Computed values

PET-OMat-S (machine-learned potential) run on Sn2Si5 in #74 (remark: without LO-TO splitting) finished: highest zone-center phonon = 496 cm-1